First-principles data

DFT-PBEsol run on CdHgZnSe3 [P3m1] finished: atomic volume = 26.5 A^3/atom